DFT results

Calculations on the reaction O-[C3H9Si]* + GaMe3 → O-GaMe2* + [C3H9Si]Me (GaMe3 = trimethylgallium) at a full inhibitor layer of (dimethylamino)trimethylsilane (bound by SiMe3(NMe2) + H* → SiC3H9* + C2H7N; 2.8 per nm²), less one molecule per cell, on OH-terminated amorphous SiO$_{2}$ (4.1 OH nm⁻²) (1.45 nm² slab cell, gas phase at 10 Pa) with transition-state theory on rev-vdW-DF2//r2SCAN+rVV10 (remark: not checked against measurements; one patch of a glass that a learned potential made; the slab has a lower form; with estimated vibrations) yield a log10 of the rate constant of the reaction from the adsorbed state in s⁻¹ (250 °C) of -8.5.